{"compound": "wurtzite ZnO", "system": "complex of Zn-site Al and the Zn vacancy, charge -1, C1 symmetry, local vibrational mode: the 2nd highest of 7 found about its light atoms, mainly a stretch of O-Al", "method": "HSE06 at r2SCAN's lattice", "remark": "its lab check passed, but had no case like this; the defect has a further local mode, which wasn't calculated", "ω_harm [cm^-1]": 684}